Simulation summary

Calculations on LaNi2Si3 (I4/mmm) with r²SCAN yield an Im ε_inter at ħω = 3 eV of 13 and an Im ε_inter at ħω = 5 eV of 9.9.